Computed values

r2SCAN+D3(BJ)-ATM gives ordered Cu2Sn0.5Ge0.5S3 in #8 a ΔH_mix relative to Cu2GeS3 (Imm2) and Cu2SnS3 (Imm2) of 2.985 meV atom⁻¹.